Formula & Space group & System & Method & Remark & Result \\
\hline
Pt$_2$Ni$_2$SiGe$_3$ & Pm & Zn at the Pt position (next to 5 Ge, 4 Ni and 1 Si), 1 of 8 replaced & r2SCAN & - & density of states within about 0.4 eV of the Fermi level 0.329 states/eV per atom \\
hcp palladium & P6$_3$/mmc & - & BLYP & - & density of states within about 0.2 eV of the Fermi level 2.495 states/eV per atom; mean Fermi velocity 2.021 10⁵ m/s \\
NaLiNb$_2$O$_6$ & R3 & - & LDA & - & volume 10.9 Å³ per atom \\
tetragonal Sr$_2$ZnMoO$_6$ & - & Ta at the Mo position, 1 of 4 replaced & HSE06+D3(BJ) & doubtful & net spin moment of the cell 0.999 μB \\